crystal	space group	system	lab value	functional	formation energy [eV atom⁻¹]
Pd2SbSc	Fm-3m	-	-	r2SCAN	-0.85
Bi2S2Se	Pnma	non-spin-polarized	-	r2SCAN	-0.42
Ge2In2Te	R-3m	-	-	r2SCAN+rVV10	-0.07
LiNbO3-type O3TiZn	-	-	O3TiZn (R-3): formation enthalpy -309.1 kcal/mol, or -2.681 eV/atom (298 K)	r2SCAN	-2.64
AgCaP	P6_3/mmc	-	-	r2SCAN	-0.85
Li3BiBr6	C2/m	-	-	r2SCAN+rVV10	-1.36
Nowotny–Juza LiPZn	-	-	-	r2SCANh	-0.68
Au3YZn2	P6_3/mmc	-	-	r2SCAN	-0.57
Cd3MgS4	Pmn2_1	-	-	r2SCAN+rVV10	-1.01
P3Pb2SbZn2	C2	-	-	r2SCAN+rVV10	-0.01
In3Ir2	P-3m1	-	-	r2SCAN	-0.23
GePbS2	P2_1/c	-	-	r2SCAN+rVV10	-0.46
GaIn3O6	R-3	-	-	r2SCAN	-1.89
Nd3Ni3Bi4	I-43d	-	-	r2SCAN	-0.66
Al2CMo3	P4_132	-	-	LDA	-0.21
Cu4P3Se4	P-1	-	-	r2SCAN	-0.19
Ba3FeNb2O9	P-3m1	-	-	r2SCAN	-2.98
Mo2(PO4)3	P1	-	-	r2SCAN+U	-2.29
CuNiSb2	P-3m1	-	-	r2SCAN	-0.13
PdTa	P4/nmm	-	-	r2SCAN	-0.37
AgAlSSe	Cc	-	-	r2SCAN+rVV10	-0.80
LiBiTe2	R-3m	-	-	r2SCAN+rVV10	-0.60
kermesite (OS2Sb2)	-	-	-	r2SCAN+D4	-0.69
Ba2CuF6	Cmce	-	-	r2SCAN+U+rVV10	-3.48